First-principles data

r2SCAN+rVV10 with HSE06 band edges gives the Al(111)/GaP(111)B interface, lattice match 2 (remark: this method failed a lab check: a barrier's change between two metals on one substrate) a Φ$_{Bn}$ of 1.52 eV and a Φ$_{Bp}$ of 0.697 eV. In experiments on Al on GaP, the Schottky barrier for electrons is 1.05 eV (298 K, chemically prepared surface, photoresponse) and the Schottky barrier for holes is 1.17 eV.
r2SCAN+rVV10 with HSE06 band edges gives Cmcm TiSi2(021) on F-43m BN(110) (remark: this method failed a lab check: a barrier's change between two metals on one substrate) a Φ$_{Bn}$ of 2.86 eV and a Φ$_{Bp}$ of 2.93 eV.